Simulation summary

adsorbed MoOI<sub>4</sub> on Mo(321)
functional: r2SCAN+rVV10//rev-vdW-DF2
remark: the same calculation in rev-vdW-DF2 missed its lab check; some starts fell apart, so it may be short-lived
adsorption energy, with more negative values meaning stronger binding: -9.31 eV
formation energy (reference phases: Mo(s), HI(g), H<sub>2</sub>O(g), H<sub>2</sub>(g)): -10.20 eV